triclinic C2H2CuN3 (No. 2); r2SCAN+rVV10 shifted to the HSE06 gap; refractive index at 589 nm for light polarized at 40° to a: 1.69; refractive index at 589 nm at 20° to the c axis: 2.03; refractive index at 589 nm for light polarized at 50° to a: 2.04
monoclinic LiLaS2 (No. 14); r2SCAN shifted to the HSE06 gap; refractive index at 589 nm at 31° to the c axis: 2.47; nb(589 nm): 2.50; refractive index at 589 nm for light polarized at 43° to a: 2.51
monoclinic K2CdBiH (No. 11); r2SCAN shifted to the HSE06 gap+SOC; nb(589 nm): 3.45; refractive index at 589 nm for light polarized at 35° to a: 2.94; refractive index at 589 nm at 17° to the c axis: 3.50
orthorhombic Mn2VO4(OH) (No. 62); r2SCAN+U shifted to the HSE06 gap; index of refraction for a-polarized light (589 nm): 2.21; nb(589 nm): 2.16; refractive index along the c axis at 589 nm: 2.21
monoclinic Mg2CdSnCl8 (No. 10); r2SCAN+rVV10 shifted to the HSE06 gap; refractive index at 589 nm for light polarized at 42° to a: 1.94; refractive index at 589 nm at 42° to the c axis: 1.96; nb(589 nm): 1.97
BiInSe3 (Pnma); r2SCAN+rVV10 shifted to the HSE06 gap; index of refraction for a-polarized light (589 nm): 4.15; nb(589 nm): 4.22; refractive index along the c axis at 589 nm: 4.36
BiMgAtO6 (P312); r2SCAN shifted to the HSE06 gap+SOC; RI at 589 nm (polarization ⊥ c): 2.56; refractive index along the c axis at 589 nm: 2.39
orthorhombic CsCdNpS3 (No. 63); r2SCAN+rVV10 shifted to the HSE06 gap; index of refraction for a-polarized light (589 nm): 2.43; nb(589 nm): 2.17; refractive index along the c axis at 589 nm: 2.41
triclinic C20H24N2O14Rb2 (No. 2); r2SCAN+rVV10 shifted to the HSE06 gap; refractive index n at 13° from [010] (λ = 589 nm): 1.55; refractive index at 589 nm for light polarized at 52° to a: 1.97; refractive index at 589 nm at 35° to the c axis: 2.08
Cs2IrAgH6 (P-3m1); r2SCAN shifted to the HSE06 gap; RI at 589 nm (polarization ⊥ c): 1.88; refractive index along the c axis at 589 nm: 2.04
rhombohedral YScN2 (No. 166); r2SCAN shifted to the HSE06 gap; RI at 589 nm (polarization ⊥ c): 3.38; refractive index along the c axis at 589 nm: 3.35
monoclinic Zn2MnSiO4(OH)2 (No. 14); r2SCAN+U shifted to the HSE06 gap; refractive index at 589 nm at 36° to the c axis: 1.73; nb(589 nm): 1.74; refractive index at 589 nm for light polarized at 42° to a: 1.74 [observed: refractive index 1.741 (hodgkinsonite, monoclinic, at 589 nm)]
triclinic RbBi2Br7 (No. 2); r2SCAN+rVV10 shifted to the HSE06 gap; refractive index at 589 nm for light polarized at 20° to a: 2.26; refractive index at 589 nm at 22° to the c axis: 2.28; refractive index n at 29° from [010] (λ = 589 nm): 2.30
monoclinic C2H6KO6P (No. 14); r2SCAN+rVV10 shifted to the HSE06 gap; nb(589 nm): 1.52; refractive index at 589 nm normal to the ab plane: 1.57; index of refraction for a-polarized light (589 nm): 1.59
Ag2Zr(PO4)2 (P-3); r2SCAN shifted to the HSE06 gap; RI at 589 nm (polarization ⊥ c): 1.77; refractive index along the c axis at 589 nm: 1.78
Y2UPuO8 (Pmmm); r2SCAN shifted to the HSE06 gap; index of refraction for a-polarized light (589 nm): 2.38; nb(589 nm): 2.24; refractive index along the c axis at 589 nm: 2.44
triclinic CsPuGeS4 (No. 2); r2SCAN+rVV10 shifted to the HSE06 gap; refractive index at 589 nm at 31° to the c axis: 2.10; refractive index n at 18° from [010] (λ = 589 nm): 2.19; refractive index at 589 nm for light polarized at 8° to a: 2.24
rhombohedral CeIrH6 (No. 166); r2SCAN shifted to the HSE06 gap; RI at 589 nm (polarization ⊥ c): 2.30; refractive index along the c axis at 589 nm: 2.33
triclinic In2SnSe5 (No. 1); r2SCAN+rVV10 shifted to the HSE06 gap; refractive index n at 22° from [010] (λ = 589 nm): 2.76; refractive index at 589 nm at 41° to the c axis: 3.02; refractive index at 589 nm for light polarized at 16° to a: 3.16
CIPS (CuInP2S6) (Cc); r2SCAN+rVV10 shifted to the HSE06 gap; refractive index at 589 nm normal to the ab plane: 2.40; nb(589 nm): 2.83; index of refraction for a-polarized light (589 nm): 2.84
trigonal Cs3KCu2Cl6 (No. 164); r2SCAN+rVV10 shifted to the HSE06 gap; RI at 589 nm (polarization ⊥ c): 1.59; refractive index along the c axis at 589 nm: 1.55
tetragonal Ba2InUO6 (No. 87); r2SCAN+U shifted to the HSE06 gap; RI at 589 nm (polarization ⊥ c): 2.03; refractive index along the c axis at 589 nm: 2.05
orthorhombic C8H9IO2 (No. 36); r2SCAN+rVV10 shifted to the HSE06 gap; index of refraction for a-polarized light (589 nm): 1.89; nb(589 nm): 1.79; refractive index along the c axis at 589 nm: 1.78
tetragonal K3CdCl5 (No. 140); r2SCAN+rVV10 shifted to the HSE06 gap; RI at 589 nm (polarization ⊥ c): 1.66; refractive index along the c axis at 589 nm: 1.68
monoclinic Rb2UO2Cl4 (No. 12); r2SCAN+rVV10 shifted to the HSE06 gap; refractive index at 589 nm at 41° to the c axis: 1.73; refractive index at 589 nm for light polarized at 30° to a: 1.75; nb(589 nm): 1.78
tetragonal Ag2AuPSe4 (No. 82); r2SCAN+rVV10 shifted to the HSE06 gap; RI at 589 nm (polarization ⊥ c): 3.79; refractive index along the c axis at 589 nm: 3.98
monoclinic Al2V4O9 (No. 15); r2SCAN+U shifted to the HSE06 gap; refractive index at 589 nm for light polarized at 5° to a: 2.22; index of refraction at 589 nm almost perpendicular to the ab-plane: 2.37; nb(589 nm): 2.57
monoclinic RbTiSbO4 (No. 11); r2SCAN shifted to the HSE06 gap; refractive index at 589 nm for light polarized at 12° to a: 1.88; nb(589 nm): 1.96; refractive index at 589 nm at 11° to the c axis: 2.02
rhombohedral AcHAt2 (No. 160); r2SCAN+rVV10 shifted to the HSE06 gap; RI at 589 nm (polarization ⊥ c): 2.39; refractive index along the c axis at 589 nm: 2.42
NdZnPO (R-3m); r2SCAN shifted to the HSE06 gap; RI at 589 nm (polarization ⊥ c): 3.03; refractive index along the c axis at 589 nm: 2.99
monoclinic LaBiS3 (No. 11); r2SCAN+rVV10 shifted to the HSE06 gap; nb(589 nm): 3.43; refractive index at 589 nm for light polarized at 35° to a: 3.45; refractive index at 589 nm at 47° to the c axis: 3.56
monoclinic Na2Ga2O3 (No. 12); r2SCAN shifted to the HSE06 gap; nb(589 nm): 1.92; refractive index at 589 nm for light polarized at 3° to a: 1.92; index of refraction at 589 nm almost perpendicular to the ab-plane: 1.96